DFT results

Formula  Space group  Method  Result  measured
orthorhombic Th3Al3Si  Imm2, orthorhombic  GGA-PBEsol  density 7.99 g/cm³; states at Fermi level 0.67 per eV per atom  -
CsLa2Te3  P-3m1  BEEF-vdW  density 5.33 g/cm³; states at Fermi level 0.48 per eV per atom  -
tetragonal Ba4Sb2O  I4mm, tetragonal  r2SCAN meta-GGA  density 5.23 g/cm³; energy above competing phases -60 meV/atom; cohesive energy 4.09 eV/atom  -
rhombohedral ScTiB2C  R3m, rhombohedral  r2SCAN meta-GGA  density 4.14 g/cm³; energy above competing phases 50 meV/atom; cohesive energy 6.63 eV/atom; states at Fermi level 0.26 per eV per atom  -
beta-SnF2  P212121, orthorhombic  rev-vdW-DF2  density 4.89 g/cm³; energy above competing phases -42 meV/atom  SnF2 (monoclinic, C2/c): density = 4.87 g/cm³ (293 K)
orthorhombic Be2Ga2O5  C2221, orthorhombic  r2SCAN meta-GGA  density 5.05 g/cm³; energy above competing phases 150 meV/atom; cohesive energy 5.39 eV/atom  -
cubic PdSiSe  P213, cubic  r2SCAN+rVV10  density 6.70 g/cm³; energy above competing phases 165 meV/atom; cohesive energy 4.42 eV/atom  -
Be2As2Te  P2221  r2SCAN meta-GGA  density 4.59 g/cm³; energy above competing phases 111 meV/atom; cohesive energy 3.34 eV/atom  -
tetragonal UHfC2  P4/mmm, tetragonal  r2SCAN meta-GGA  density 13.06 g/cm³; cohesive energy 7.37 eV/atom; states at Fermi level 0.545 per eV per atom  -
NaSbN2  I-42d  r2SCAN meta-GGA  density 4.59 g/cm³  -
rhombohedral K3Cu3P2  R-3m, rhombohedral  r2SCAN+rVV10  density 3.40 g/cm³; energy above competing phases -40 meV/atom; cohesive energy 3.18 eV/atom  -
TiH3  Pm-3n  DFT-LDA  density 3.90 g/cm³; states at Fermi level 0.30 per eV per atom  -
rhombohedral Y2CF  R-3m, rhombohedral  r2SCAN meta-GGA  density 4.84 g/cm³; cohesive energy 6.02 eV/atom; states at Fermi level 0.284 per eV per atom  -
tetragonal Zr2Hg  I4/mmm, tetragonal  r2SCAN meta-GGA  density 9.46 g/cm³; energy above competing phases 30 meV/atom; cohesive energy 4.14 eV/atom; states at Fermi level 0.97 per eV per atom  -
trigonal Ta3TeSe5  P3m1, trigonal  r2SCAN+rVV10  density 8.58 g/cm³; energy above competing phases 39 meV/atom; cohesive energy 5.37 eV/atom; states at Fermi level 0.59 per eV per atom  -
monoclinic Lu2IrH3I2  Cm, monoclinic  r2SCAN+D3  density 8.30 g/cm³; states at Fermi level 0.188 per eV per atom  -